At the r²SCAN+U level, FeCa5Si6O18 [P-1, No. 2] (at a temperature of 600 K) shows an ω at 50% κ_ph accumulation of 66 cm-1 and an ω at 90% κ_ph accumulation of 503 cm-1.
According to r²SCAN+rVV10, Tm(OH)2Cl [P21/m] has a mean onsite force constant of the thulium atoms of 235 N/m, a mean onsite force constant of the oxygen atoms of 394 N/m, a mean onsite force constant of the hydrogen atoms of 274 N/m and a mean onsite force constant of the chlorine atoms of 70 N/m.